Calculations on F6HfInNa in P312 (+3% biaxial strain in the (10-10) plane, other dimensions held) with HSE06 (remark: doubtful) yield a direction-averaged hole mass m_h (harmonic mean) of 2.063 m₀.

With r2SCAN+D3(BJ)-ATM, we obtain for C18H10Cl2O2Te2 in P-1 (remark: doubtful) a direction-averaged hole mass m_h (harmonic mean) of 3.446 m₀.

Calculations on BeMgS6Zn4 in Cm (+2% uniaxial strain along [100], other dimensions held) with r²SCAN yield a direction-averaged hole mass m_h (harmonic mean) of 0.629 m₀, a strain energy of 2.775 meV atom⁻¹ and a uniaxial normal stress (compression negative) of 2.436 GPa.

With PBEsol, we obtain for KInSe2 in I-42d a direction-averaged hole mass m_h (harmonic mean) of 0.526 m₀.

Calculations on germanium tetrabromide in I-42m (at 1.5 GPa) with rVV10 (remark: doubtful) yield a direction-averaged hole mass m_h (harmonic mean) of 0.748 m₀.

With LDA, we obtain for Cl2O6P2Zr in P-3m1 a direction-averaged hole mass m_h (harmonic mean) of 5.393 m₀.

Calculations on O11Sc2Si4 in P-1 (at 1.5 GPa) with LDA (remark: doubtful) yield a direction-averaged hole mass m_h (harmonic mean) of 5.138 m₀.

With rVV10, we obtain for C8H6Te2 in P21/c (remark: doubtful) a direction-averaged hole mass m_h (harmonic mean) of 1.046 m₀.

Calculations on Hf2O8SiTi in Cmm2 (-3% biaxial strain in the (001) plane) with GLLB-SC yield a direction-averaged hole mass m_h (harmonic mean) of 2.391 m₀.

With r2SCAN+D3(BJ), we obtain for C4O6 in P21/c (remark: doubtful) a direction-averaged hole mass m_h (harmonic mean) of 4.870 m₀.

Calculations on Cs2La2Se3Te in P3m1 (+3% biaxial strain in the (11-20) plane, other dimensions held) with PBEsol yield a direction-averaged hole mass m_h (harmonic mean) of 0.699 m₀, a strain energy of 13.99 meV atom⁻¹ and an average of the two in-plane principal stresses (tension taken as positive) of 1.951 GPa.

Calculations on BaBi2O6 in P-31m with r²SCAN (remark: doubtful) yield a direction-averaged hole mass m_h (harmonic mean) of 4.645 m₀.

With r²SCAN, we obtain for Ba2BiMg2P2SbSr2 in Cm a direction-averaged hole mass m_h (harmonic mean) of 0.383 m₀.

Calculations on C20H14N2 in P-1 (at 1 GPa) with r2SCAN+D3(BJ) yield a direction-averaged hole mass m_h (harmonic mean) of 2.686 m₀.

Calculations on I4RbTl3 in Cmmm with vdW-DF3-opt1 (remark: doubtful) yield a direction-averaged hole mass m_h (harmonic mean) of 0.349 m₀.

With PBEsol, we obtain for Mg2Nb2O7 in C2/m a direction-averaged hole mass m_h (harmonic mean) of 1.524 m₀.

With PBEsol, we obtain for K2O4PTl in Imm2 (-0.75% biaxial strain in the (001) plane) (remark: doubtful) a direction-averaged hole mass m_h (harmonic mean) of 1.260 m₀.

Calculations on Cu2Se3Si in Cc (-2.4% biaxial strain in the (010) plane, other dimensions held) with r²SCAN yield a direction-averaged hole mass m_h (harmonic mean) of 0.315 m₀, a strain energy of 13.53 meV atom⁻¹ and an average of the two in-plane principal stresses (tension taken as positive) of -4.453 GPa.

With PBEsol, we obtain for Ag2AlO4Sc in R-3m (remark: doubtful) a direction-averaged hole mass m_h (harmonic mean) of 1.033 m₀.

Calculations on AlNaSe4Zn2 in I-42m with PBEsol yield a direction-averaged hole mass m_h (harmonic mean) of 0.359 m₀.

With SCAN+rVV10, we obtain for AsBaHMg in P4/nmm a direction-averaged hole mass m_h (harmonic mean) of 0.569 m₀.

Calculations on ordered MgS0.6Se0.4 in Cm with LDA (remark: doubtful) yield a direction-averaged hole mass m_h (harmonic mean) of 0.852 m₀.

With r2SCAN+D3(BJ)-ATM, we obtain for C12H16CdN2S8 in C2/m (remark: doubtful) a direction-averaged hole mass m_h (harmonic mean) of 3.043 m₀.

With r²SCAN, we obtain for CdMg4S6Zn in P2/m (at 4 GPa) a direction-averaged hole mass m_h (harmonic mean) of 0.758 m₀.

Calculations on CsF3K2 in P-3m1 with r²SCAN (remark: doubtful) yield a direction-averaged hole mass m_h (harmonic mean) of 4.027 m₀.

With rMS-RPBEl, we obtain for indium vanadate in I41/a (+1.5% shear strain between [100] and [001]) (remark: doubtful) a direction-averaged hole mass m_h (harmonic mean) of 1.854 m₀.

With TASK, we obtain for C2Cl4N3P in Cmcm (at 0.5 GPa) (remark: doubtful) a direction-averaged hole mass m_h (harmonic mean) of 2.148 m₀.

With r2SCAN+D3(BJ), we obtain for C6H12Te2 in P-1 a direction-averaged hole mass m_h (harmonic mean) of 1.857 m₀.

With LDA, we obtain for AgF2H in R-3m (+1% biaxial strain in the (0001) plane) (remark: doubtful) a direction-averaged hole mass m_h (harmonic mean) of 4.705 m₀.

Calculations on CsInS2 in R-3m (on the lattice of CsScS2) with WC yield a direction-averaged hole mass m_h (harmonic mean) of 0.659 m₀.

With PBEsol+D3(BJ), we obtain for orthorhombic zinc germanium nitride in Pna21 (-1% uniaxial strain along [001]) a direction-averaged hole mass m_h (harmonic mean) of 0.470 m₀.

With PBEsol, we obtain for magnesium sesquicarbide in Pnnm (+2% biaxial strain in the (001) plane, other dimensions held) (remark: doubtful) a direction-averaged hole mass m_h (harmonic mean) of 1.250 m₀.